Calculated properties

Within r2SCAN+rVV10, Fm-3m RbBr(110) on P63/mmc MoTe2(0001) is found to have a W_sep of 0.234 J m⁻², a closest atomic contact across the interface of 3.74 angstrom and an interface dipole barrier of -0.348 eV.